First-principles data

crystal  space group  system  functional  remark  result
Cd1 Cs4 Pb2 Zn1  C2/m  Au_Cd defect, on 1 of 4 sublattice sites  DD-RSH-CAM  doubtful  calculated widest gap near the Fermi level 0.345 eV; calculated gap between filled and empty levels 0.345 eV
Hf2 Ir1 Ta1  P4/mmm  (110) face, 6.9 Å thin film  r2SCAN+rVV10  -  surface energy 2.45 J/m2
Cr3Si-type Ti3Pt  -  In_Ti defect, on 1 of 24 sublattice sites  BLYP  doubtful: it includes the strain energy of another functional's geometry  substitution energy 0.82 eV
Mn3FeB4  Pm  -  MACE-MPA-0 (machine-learned potential)  -  shear modulus (Hill average) 186.6 GPa; Young's modulus (Hill average) 436.1 GPa; Poisson's ratio (Hill average) 0.169; longitudinal speed of sound in a polycrystal 8.211 km/s; transverse speed of sound in a polycrystal 5.184 km/s; elastic Debye temperature 853.2 K
N1 Zn1 Zr3  Cmcm  -  r²SCAN  -  volume 17.1 Å³/atom
Nb2 S5 Se1 W1  Cm  neutral V_Nb defect, 36-atom supercell, referenced to the pure elements  rev-vdW-DF2  doubtful: it includes the strain energy of another functional's geometry  formation energy 6.08 eV
Bi1 O12 Ra2 Sb3  C2  -  HSE  -  calculated band gap 3.50 eV
Pb3 S1 Se2  C2/c  -  r2SCAN+rVV10  doubtful  mean electron effective mass 0.15 m_e
Al1 In1 N3 Sc1  P2/m  neutral V_N defect (next to 1 Al, 3 In and 2 Sc), simulation box of 48 atoms  r2SCAN+D3(BJ)  -  calculated widest gap near the Fermi level 1.795 eV; calculated gap between filled and empty levels 0.000 eV
O3 Sr1  Aea2  -  MS1  -  volume 14.8 Å³/atom
P1 Sn1 Sr4  P4/mmm  (101) face, 8.7 Å thin film  r²SCAN  -  mean distance to the nearest neighbour 3.229 Å; distance between the film's outermost nuclei 6.908 Å; shortest distance between two atoms 3.146 Å
Au1 Si1 Y1  P-6m2  (11-20) face, 6.4 Å thin film  GGA-PBEsol  -  density of states within about 0.2 eV of the Fermi level 0.655 states/eV per atom
Cs2 Li1 Sb1  Cmcm  (010) face, 8.7 Å thin film  HSE  -  mean distance to the nearest neighbour 3.089 Å; distance between the film's outermost nuclei 8.234 Å; shortest distance between two atoms 2.590 Å
CoNiCuAl3  P4mm  (110) surface, 8.1 Å film  DFT-LDA  -  density of states within about 0.2 eV of the Fermi level 0.465 states/eV per atom; largest spin moment on one atom 0.000 μB
MnPt14Pd  P4/mmm  neutral Pd-on-Pt antisite (site 2 of 5), 32-atom cell, from the pure elements  GGA-PBEsol  -  formation energy -0.21 eV
Ga5 Ru1 Sc1  P4/mmm  neutral V_Sc defect, 28-atom supercell, referenced to the pure elements  r2SCAN+D3(BJ)  -  formation energy 3.00 eV